First-principles data

We ran HSE06 on B1 Cu1 Ir1 (Fdd2) (r²SCAN geometry, c < a < b setting) and found that its mean Fermi velocity is 5.52 ×10⁵ m/s.

We ran PBEsol on C14 ZrOs2 (r2SCAN-relaxed structure) and found that its mean Fermi velocity is 2.85 ×10⁵ m/s.

When Ba1 Pt1 Sb1 (P-6m2) (r2SCAN-relaxed structure) is calculated with HSE06 (remark: without dispersion, so weakly bound layers or chains may lie too far apart), the mean Fermi velocity is 8.04 ×10⁵ m/s.

We ran HSE06 on Co1 Ga3 (P42/mnm) (r2SCAN-relaxed structure) and found that its mean Fermi velocity is 6.02 ×10⁵ m/s.

When Ag2 La1 Si2 (I4/mmm) (r2SCAN-relaxed structure) is calculated with LAK, the mean Fermi velocity is 7.94 ×10⁵ m/s.

When YRh2B2C (I4/mmm) (r2SCAN structure) is calculated with PBEsol, the mean Fermi velocity is 5.71 ×10⁵ m/s.

When L12 Al3Lu (Pm-3m) (r2SCAN structure) is calculated with PBEsol, the mean Fermi velocity is 9.48 ×10⁵ m/s.

When alpha-NaHg (r²SCAN geometry, c < a < b setting) is calculated with LAK, the mean Fermi velocity is 8.93 ×10⁵ m/s.